Simulation summary

LDA predicts that tetragonal Zn$_4$MgS$_5$ [#119] has a computed direct band gap of 2.173 eV.
PBE+D3(BJ) gives rhombohedral SnPbAs$_2$ [#160] (remark: doubtful: the gap is so narrow that the bands may be crossed or inverted) a computed direct band gap of 0.289 eV.